Computed values

slab model of the orthorhombic Pca21 Hf0.5Zr0.5O2 (111) surface (free-standing, 10 cation layers), polar c axis, alternating Hf/Zr planes, 1 × (F⁻ added to the positive face, O → F on the negative face) per 45 Å² surface cell by one-shot HSE06 on r²SCAN+rVV10 orbitals and geometries (remark: not checked against measurements) => surface energy γ (mean of both faces, relative to the crystal and free HF and H2O at 0 K) 0.77 J/m2, energy with respect to the bulk monoclinic (P21/c) phase and isolated HF and H2O molecules at 0 K 175.2 meV per cation, energy of the parent bulk crystal relative to the bulk monoclinic (P21/c) phase 66.1 meV per cation, ΔE per added surface charge pair vs. the bare slab (HF consumed, H2O released, ΔE < 0 is favorable) -3.724 eV, shift in bulk-based ionization potential from the bare-slab value (averaged over both surfaces) 0.10 eV
freestanding (100)-oriented film of GeO2 in the α-PbO2 structure (Pbcn, 6 cation layers thick), indices for (a, b, c) = (4.3, 5.3, 4.8) Å, 1 H2O(ads) per 25 Å² on each side by LDA on r²SCAN+rVV10 geometries (remark: the same calculation in r2SCAN+rVV10 missed its lab check) => surface energy γ (mean of both faces, relative to the crystal and free H2O at 0 K) 0.39 J/m2, mean H2O uptake energy per molecule, relative to the adsorbate-free film (negative if downhill) -2.424 eV